Computed values

Q: What does optB88-vdW//rev-vdW-DF2 give for the reaction Mo((CH3)3CN)2Cl2* → Mo(CH3C(CH2)(CH3)N)((CH3)3CN)Cl2* + H* on Mo(110) precovered with 11.4 O per nm² (1.75 nm² cell) (remark: the same calculation in rev-vdW-DF2 missed its lab check on clean surfaces' barriers; the layer has a lower arrangement that the search missed; the barrier may be too high, as the path starts above the reactants' lowest state; the layer rearranges into a higher form than its reference, and a lower one may exist)?
A: The TS energy vs. gas-phase reactant is -0.45 eV and the TS energy shift, covered minus clean surface, gas-referenced is 4.28 eV.

Task: estimate the r2SCAN+rVV10//rev-vdW-DF2 result for N$_2$H$_4$* → NH$_2$NH* + H* on Ru(10$\bar{1}$5) precovered with 8.9 NH/nm² (surface cell area 1.35 nm²) (remark: the same calculation in rev-vdW-DF2 missed its lab check on clean surfaces' barriers; any barrier to entering the layer is left out).
Answer: TS energy vs. gas-phase reactant -0.54 eV

Task: estimate the r2SCAN+rVV10//rev-vdW-DF2 result for the reaction SiH3CH3* → CH3* + SiH3* on Si-terminated NbSi2(10-12) precovered with 7.8 CH3 per nm² (surface cell area 1.53 nm²) (remark: the same calculation in rev-vdW-DF2 missed its lab check on clean surfaces' barriers; the barrier may be far too high, as the path may not begin at the reactant's lowest pose; the surface itself rearranges; the layer rearranges into a higher form than its reference, and a lower one may exist; may include a further rebuilding of the surface; only an estimate, as no saddle converged).
Answer: TS energy vs. gas-phase reactant 1.19 eV

Q: What does RPBE//rev-vdW-DF2 give for CoH(PF$_3$)$_4$* → Co(PF$_3$)$_4$* + H* on I-precovered Co/Si-terminated CoSi(100) (3.8 I/nm²) (surface cell area 1.56 nm²) (remark: the search may have missed a lower arrangement of the layer; any barrier to entering the layer is left out)?
A: The TS energy vs. gas-phase reactant is 1.83 eV.

Q: What does RPBE//rev-vdW-DF2 give for RhCl(PF₃)₂* dissociation into RhCl(PF₃)* and PF₃* on Cl-precovered Rh(211) (5.6 Cl/nm²) (simulation cell of 1.78 nm² in the surface plane)?
A: The TS energy vs. gas-phase reactant is -0.23 eV.

Q: What does r2SCAN+rVV10//rev-vdW-DF2 give for the reaction TiCpCl3* → TiCpCl2* + Cl* on Al-terminated γ-TiAl(110) precovered with 6.6 H per nm² (surface cell area 1.37 nm²) (remark: the same calculation in rev-vdW-DF2 missed its lab check on clean surfaces' barriers; the energy of spin polarization is rev-vdW-DF2's; counts from the reactant's rearranged layer; the top may be too high, as its layer is in a higher form than the reactant's; the slab's lower magnetic state isn't used)?
A: The TS energy vs. gas-phase reactant is -1.78 eV.

Task: estimate the rev-vdW-DF2 result for the reaction Al(N(CH3)2)3* → Al(N(CH3)2)2* + N(CH3)2* on Al-terminated RuAl(100) precovered with 1.9 (EtCp) per nm² (surface cell area 1.61 nm²) (remark: this method missed its lab check on clean surfaces' barriers; the layer has a lower arrangement that the search missed; the layer rearranges into a higher form than its reference, and a lower one may exist; the search may have missed a lower arrangement of the layer).
Answer: TS energy vs. gas-phase reactant -1.36 eV and TS energy shift, covered minus clean surface, gas-referenced 0.80 eV

Task: estimate the r2SCAN+rVV10//rev-vdW-DF2 result for the reaction Ni(EtCp)2* → Ni(cyclo[C(CHCH3)CHCHCHCH])(EtCp)* + H* on Ni/Si-terminated NiSi(111) precovered with 5.2 Cl per nm² (surface cell area 1.54 nm²) (remark: the same calculation in rev-vdW-DF2 missed its lab check on clean surfaces' barriers; the layer rearranges into a higher form than its reference, and a lower one may exist; the search may have missed a lower arrangement of the layer; any barrier to entering the layer is left out).
Answer: TS energy vs. gas-phase reactant -0.31 eV

Task: estimate the RPBE//rev-vdW-DF2 result for the reaction SiH3Cl* → SiH3* + Cl* on Si-terminated Mo3Si(110) precovered with 5.9 I per nm² (1.35 nm² cell).
Answer: TS energy vs. gas-phase reactant 2.42 eV

Task: estimate the RPBE//rev-vdW-DF2 result for the reaction SiCl4* → SiCl3* + Cl* on Si-terminated PtSi(011) (axes b < a < c) precovered with 5.1 Cl per nm² (surface cell area 1.58 nm²) (remark: the barrier may be too high, as the path starts above the reactants' lowest state; the layer rearranges into a higher form than its reference, and a lower one may exist).
Answer: TS energy vs. gas-phase reactant 3.27 eV and TS energy shift, covered minus clean surface, gas-referenced 2.24 eV

Q: What does RPBE//rev-vdW-DF2 give for Ir(CH$_2$CHCH$_2$)(CO)$_3$* → Ir(CH$_2$CCH$_2$)(CO)$_3$* + H* on Ir(111) precovered with 5.6 NH/nm² (surface cell area 1.61 nm²) (remark: the layer has a lower arrangement that the search missed; the layer rearranges into a higher form than its reference, and a lower one may exist; the search may have missed a lower arrangement of the layer)?
A: The TS energy vs. gas-phase reactant is 0.03 eV and the TS energy shift, covered minus clean surface, gas-referenced is 1.30 eV.

Task: estimate the RPBE//rev-vdW-DF2 result for the reaction ZrCpCl3* → Zr(cyclo[CCHCHCHCH])Cl3* + H* on Si-terminated ZrSi2(021) (axes c < a < b) (remark: the barrier may be too low, as DFT didn't follow the whole path).
Answer: TS energy vs. gas-phase reactant 1.43 eV